Compound; Symmetry; System; Method; Result
ZrTaSi4; Amm2; -; revPBE; DOS within ~0.2 eV of E_F 0.473 states/eV per atom
SnNbMoSe6; P3m1; -; DFT-LDA; DOS within ~0.2 eV of E_F 0.425 states/eV per atom
intermetallic Ru3Ir2Co; P-3m1; uniaxial strain ε = -1.5% along [0001]; r²SCAN; "DOS within ~0.2 eV of E_F 0.972 states/eV per atom; near-E_F spin polarization -7.60 %; largest single-site spin moment (m_max) 1.861 μB"
Ti3PdSi4; Pm; +1% biaxial strain in the (001) plane; GGA-PBEsol; "DOS within ~0.2 eV of E_F 0.685 states/eV per atom; strain energy per atom 1.559 meV/atom; average in-plane stress (tensile positive) 1.859 GPa"